DFT results

compound	space group	system	method	result
Heusler DyAu₂In	-	-	PBEsol+SOC	density of states within about 0.2 eV of the Fermi level 1.936 states/eV per atom; largest spin moment on one atom 4.538 μB; largest orbital moment on one atom, in size 3.060 μB
tetragonal CuGaAl	P4/nmm	(100) slab, thickness t = 22.4 Å	HSE06	density of states within about 0.2 eV of the Fermi level 0.289 states/eV per atom
Ag5Se	P-62m	(10-10) surface, 17.5 Å film	LDA	density of states within about 0.2 eV of the Fermi level 0.276 states/eV per atom
tetragonal La₅AgIn₄	P4/mmm	(110) slab, thickness t = 5.2 Å	BEEF-vdW	density of states within about 0.2 eV of the Fermi level 1.210 states/eV per atom
orthorhombic Mg₂Y₃Au₂AgIn	Amm2	(110) slab, thickness t = 3.8 Å	r²SCAN	density of states within about 0.2 eV of the Fermi level 1.003 states/eV per atom
cubic VPd₃	Pm3̄m	(111) slab, thickness t = 4.4 Å	BEEF-vdW	density of states within about 0.2 eV of the Fermi level 1.154 states/eV per atom; spin polarisation near the Fermi level 45.75 %; largest spin moment on one atom 1.746 μB
TaW2MoN4	P-6m2	-	r²SCAN	density of states within about 0.2 eV of the Fermi level 0.323 states/eV per atom
tetragonal AgAl₃	P4/nmm	-	HSE06	density of states within about 0.2 eV of the Fermi level 0.264 states/eV per atom